We ran DFT-r2SCAN on SF₇B (Pnma) and found that its density is 2.43 g/cm³, its energy above competing phases is -33 meV/atom and its cohesive energy is 4.02 eV/atom.

When Sc₃C₂S₂ (C2/m) is calculated with DFT-r2SCAN, the density is 3.48 g/cm³, the energy above competing phases is 134 meV/atom, the cohesive energy is 6.12 eV/atom and the states at Fermi level is 0.39 per eV per atom.

We ran r²SCAN+rVV10 on Y4Ta20Bi4Sb7O4 (C2/m) and found that its density is 12.52 g/cm³, its energy above competing phases is 111 meV/atom, its cohesive energy is 6.56 eV/atom and its states at Fermi level is 0.38 per eV per atom.

We ran DFT-r2SCAN on Au5CdSi (Cm) and found that its density is 14.80 g/cm³, its energy above competing phases is 71 meV/atom, its cohesive energy is 3.29 eV/atom and its states at Fermi level is 0.23 per eV per atom.